Computed values

| formula | space group | case | theory | P vibrational energy ħω (lowest of three modes, frozen host lattice) [meV] | P vibrational energy ħω (middle of three modes, frozen host lattice) [meV] | energy of the highest of the three local vibrational modes of P in a frozen host lattice [meV] |
|---|---|---|---|---|---|---|
| niobium disilicide | P6$_2$22, #180 | P interstitial (P$_{\mathrm{i}}$), most stable site, P next to 4 Si and 4 Nb | r²SCAN | 41 | 46 | 48 |